We ran r2SCAN+rVV10 on La- and Nb-codoped o-HfO2 (Pca2₁), La at 6.25% and Nb at 6.25% of the cation sublattice ((001) film at -2% biaxial strain, one quasi-random Hf28La2Nb2O64 cell, single domain, axis 1 the long one and 3 along the polarization as counted from fluorite) (remark: not checked against measurements) and found that its elastic stiffness constant C11 is 442 GPa, its elastic stiffness constant C22 is 411 GPa, its elastic stiffness constant C33 is 412 GPa, its elastic stiffness constant C23 is 157 GPa, its elastic stiffness constant C13 is 145 GPa and its elastic stiffness constant C12 is 196 GPa.